Simulation summary

r2SCAN+rVV10 predicts that wurtzite MgS (P63mc) has a bulk modulus of 61 GPa. When MgS (Fm-3m) is measured, the bulk modulus is 78.9 GPa.
r2SCAN predicts that BaPtO3 (barium platinate) (P63cm) has a bulk modulus of 78 GPa.
r2SCAN gives K3Nb3O12B2 (P31m) a bulk modulus of 125 GPa.
PBEsol gives LiPd2Al4 (R-3m) a bulk modulus of 116 GPa.
r2SCAN+rVV10 predicts that AgPbBi3Te3 (Pm-3m) has a bulk modulus of 53 GPa.
r2SCAN+rVV10 predicts that TaTl3Se2 (R3m) has a bulk modulus of 46 GPa.
r2SCAN gives W3TiSi8 (P4/mmm) a bulk modulus of 212 GPa.
LDA gives Mg2Ti6Zn (I4/mmm) a bulk modulus of 91 GPa.